{"compound": "Si-terminated (021) surface of C49-TiSi2 containing one O-on-Ti point defect at a depth of 1.0 Å", "system": "axes a < c < b, O relaxes off the site", "method": "BEEF-vdW on rescaled rev-vdW-DF2 geometries", "remark": "the same calculation in rev-vdW-DF2 missed its lab check on pure metals; the real surface would probably be partly covered by its own adatoms", "substitution energy of O for Ti (O referenced to gas-phase H2O minus H2, Ti to solid Ti) [eV]": 1.90, "segregation energy relative to the equivalent site 4.5 Å below the surface (negative if this site is favored) [eV]": -1.73}